DFT results

decomposition of adsorbed CH₂C(O)CHCCCH to adsorbed CH₂C(O)CHCC and adsorbed CH on the Rh(100) surface by r2SCAN+rVV10//rev-vdW-DF2 (remark: not checked against measurements) => reaction energy relative to isolated adsorbed species, without coadsorbate interactions -0.78 eV
β-Si₃N₄ (0001) surface with NH₂ and NH densities of 6.0 and 6.0 nm⁻², respectively, reaction N-SiHCl2* + NH2 → N-SiCl2(NH2)* + H (ligand's substitution by a radical; following N-H* + SiHCl3 → N-SiHCl2* + HCl; the grafted Si is bonded to one NH of the surface), 1.50 nm² surface cell by ωB97M-V//r2SCAN+rVV10 (remark: not checked against measurements) => reaction energy from separated reactants to separated products -0.88 eV
V (Im-3m), one fluorine atom captured by a single vacancy by RPBE on rescaled r2SCAN geometries (remark: not checked against measurements; run without spin, though r2SCAN would give the crystal moments) => base-10 logarithm of the number of vacancies per host atom needed to bind half of the fluorine atoms at 100 °C -19.3, base-10 logarithm of the number of vacancies per host atom needed to bind half of the fluorine atoms at 400 °C -10.9, base-10 logarithm of the number of vacancies per host atom needed to bind half of the fluorine atoms at 800 °C -7.0
(001) surface of monoclinic WO₃, bare at first, after ligand exchange of 5.5 O per nm² at a ratio of 2 F per O, 1.08 nm² surface cell by rev-vdW-DF2//r2SCAN+rVV10 (remark: a rebuilt layer, which a real surface needn't reach) => vacuum potential energy step change from the unmodified surface, relative to the deep-slab potential 0.89 eV
Ti diffusion along the Si-terminated 3C-SiC(111)/Cu(111) coincidence interface, 13:9 coincidence cell, rotation angle 13.9°, SiC strained by -1.4% and -1.4% by RPBE (remark: the same calculation in r2SCAN missed its lab check; an idealized interface) => E_m of the substitutional Ti–Cu vacancy pair along [-101] 1.21 eV, E_m of the substitutional Ti–Cu vacancy pair along [1-21] 1.21 eV
zinc-blende BP (F-43m), Li on B's site by r2SCAN with HSE06 band edges (remark: such peaks were too low in GaN) => E_em (radiative e⁻ capture, initial charge 0) 1.07 eV
clean InAs(110), neutral N atom on As's site, 1.57 nm² cell by rev-vdW-DF2//r2SCAN+rVV10 (remark: r2SCAN+rVV10 missed its lab check) => ΔE_seg from layer 6 to the surface layer, negative when the atom prefers the surface layer 0.18 eV, ΔE_seg from layer 6 to layer 2, negative when the atom prefers layer 2 -0.16 eV, segregation energy from the sixth atomic layer to the third atomic layer, negative if favourable 0.10 eV, segregation energy to the 4th atomic layer from the 6th (negative = energetically favored) -0.03 eV
amorphous In-Ga-Zn-O (In:Ga:Zn = 1:2:1), In atom (bonded to 6 O; to 5 O without the defect; 3.18 Å from the defect) at interstitial H (charge -1; as a hydroxyl; nearest metals In at 2.7 Å, In at 2.9 Å, Ga at 3.1 Å, Ga at 3.2 Å and In at 3.2 Å) by LAK on r2SCAN geometries (remark: such values missed their lab check, which had only other elements; a learned potential made the glass; metals trap two of the electrons, and in HSE06 such forms are almost never as stable as charge +1; includes a lasting rearrangement of the glass) => indium-115 quadrupolar coupling C_Q 200 MHz
corundum (Al₂O₃), nitrogen incorporated on the oxygen sublattice (N_O), total spin moment of 1 μB in the +2 charge state and 0 μB in the +1 charge state by r2SCAN + one-dimensional multiphonon theory with HSE06 coupling (remark: the spin is unsure; from an extrapolated curve; such values missed their lab check badly, and real capture can be far faster) => direct MPE hole capture cross section at 300 K (initial charge +1) 1.7e-21 cm²
hydroxylated hexagonal La2O3(0001), with 10.0 OH per nm², O atom (bonded to Mo, and to La of the surface) of intact adsorbed MoO2Cl2, coverage 0.83 per nm² by HSE06 ΔSCF on r2SCAN+rVV10 geometries (remark: its lab check passed, but had no case like this; one of several forms of this termination; the surface is metastable, as it has a lower form; partly dissociated, with a bond stretched by over 18%; the substrate's O line converged slowly; a bond of the surface opens; a little less sure, as it converged slowly) => O 1s binding energy shift relative to the substrate peak 2.23 eV
amorphous Ga-Zn oxide (Ga:Zn = 1:1), O atom (neighbours Ga at 1.84 Å (which has 4 O), Ga at 1.85 Å (4 O), Zn at 1.93 Å (4 O); 3.76 Å from the defect) at an O vacancy (charge +2; the missing O was bonded to 2 Ga and 1 Zn; nearest metals Ga at 1.9 Å, Zn at 2.0 Å, Ga at 2.7 Å, Ga at 3.3 Å and Zn at 3.4 Å), 1 eV broadening, energy scale calibrated to ZnO's measured peak by LAK with a full core hole on r2SCAN geometries (remark: such values missed their lab check; a learned potential made the glass) => oxygen K-edge XAS onset (0.25 Mb cross-section threshold) 532.83 eV, O K-edge XAS intensity-weighted average energy (IWAE, 528–548 eV) 538.60 eV, O K-edge XAS peak position (1st of 3 peaks) 536.8 eV, O K-edge XAS peak position (peak 2 of 3) 543.0 eV, O K-edge XANES peak position (peak 3 of 3) 545.2 eV
clean Ni(111), ordered monolayer of the thiol C8H18S (R-SH → RS* + ½ H2, R = octyl), 4.81 × 10¹⁴ molecules/cm², 1 per cell by BEEF-vdW on rev-vdW-DF2 geometries (remark: this kind of calculation missed its lab check; such changes were mostly too negative) => work-function modification Δϕ due to the coating -1.85 eV
w-AlN, chromium incorporated on the aluminum sublattice (Cr_Al), charge +2, spin 1/2, about Cs symmetry, nucleus: N with 1 Cr at 1.81 Å and 3 Al at 1.97 to 1.98 Å, 1.81 Å from the atom with the most spin by HSE06 => N_p↑ − N_p↓ in the atom's PAW sphere -0.020 electrons
amorphous InZnO_x (In/Zn = 2/1), In atom (bonded to 5 O; 2.90 Å from the defect) at interstitial H (charge -1; as a hydroxyl; nearest metals Zn at 2.5 Å, In at 2.6 Å, In at 2.6 Å, Zn at 2.7 Å and In at 2.9 Å) by r2SCAN (remark: such values missed their lab check, which had only other elements; a learned potential made the glass; it may ionize in a larger cell; metals trap two of the electrons, and in HSE06 such forms are almost never as stable as charge +1; includes a lasting rearrangement of the glass) => indium-115 quadrupolar coupling C_Q 64 MHz, η_Q 0.87
reaction SiH4* → SiH3* + H* on Si-terminated MnP-type RhSi(011) (axes b < a < c) precovered with 4.4 PF3 per nm², surface cell area 1.58 nm² by optB88-vdW//rev-vdW-DF2 (remark: the same calculation in rev-vdW-DF2 missed its lab check on clean surfaces' barriers; an adsorbed state may be short-lived; it may split as it lands; no saddle was found on the path) => energy barrier of the proposed pathway from the adsorbed reactant 0.09 eV
HfZrO4 (Pc), Ga on Hf's site next to a vacancy of O, on the O site with 2 Hf + 1 Zr neighbours at a mean 2.11 Å, net spin 0 μB at charge -1 and 1 μB at charge -2 by HSE06 (remark: from an extrapolated curve; such barriers missed their lab check, and real ones can be far lower) => classical thermal barrier for electron capture from the 1D configuration-coordinate model, starting charge state -1 0.04 eV, activation barrier for capture of an electron at charge -1, Marcus model 0.04 eV